First-principles data

MnZr2Al [Fm-3m] by PBE => volume 17.9 Å^3/atom